formula & symmetry & case & method & remark & result \\
\hline
aqueous half-reaction [SnF2(OH)2(H2O)2] + 2 e⁻ ⇌ [SnF2(OH)2]²⁻ + 2 H2O & - & - & ωB97M-V/SMD//B3LYP-D4 with 12 explicit outer waters plus a DLPNO-CCSD(T) correction found without them & the method's mean absolute error on like measurements is 0.09 V & standard reduction potential vs SHE -0.49 V \\
Mo (110), bare & - & reaction Mo(CO)6 → Mo(CO)5* + CO* at a full inhibitor layer of 1-octanethiol (bound by OctSH → C8H17S* + ½ H2; 5.9 per nm²), surface cell area 1.54 nm², p = 10 Pa & transition-state theory on rev-vdW-DF2//r2SCAN+rVV10 & not checked against measurements; from a constrained structure, not a true saddle; the final products' energy is unknown; the inhibitors move aside, over an unknown barrier; the top may be a constrained point on the way into the layer; with estimated vibrations & log10 of the net rate per site in s⁻¹, ignoring competing reactions (150 °C) -78.2; log10 of the net rate per site in s⁻¹, ignoring competing reactions (250 °C) -63.3; log10 of the net rate per site in s⁻¹, ignoring competing reactions (350 °C) -53.2 \\
amorphous gallium zinc oxide with an atomic Ga:Zn ratio of 2:1 & - & O atom (bonded to 1 Ga and 2 Zn at 1.80 to 1.93 Å) (the highest in coupling of 3 such), melt-quench model no. 2, without defects & HSE06 on r2SCAN geometries & such values missed their lab check; a learned potential made the glass & quadrupole coupling C_Q of ¹⁷O 6.00 MHz \\
zinc-blende BP & F-43m & La on B's site, neutral, La relaxed off the site, 1e20 defects/cm³, 300 K, relaxation-time approximation & r2SCAN + T-matrix and Boltzmann transport & this method missed its lab check; rough, as an atom is too loosely held to be harmonic & phonon frequency (below which 50% of the heat is carried) 6.3 THz; phonon mean free path (below which 50% of the heat is carried) 60 nm \\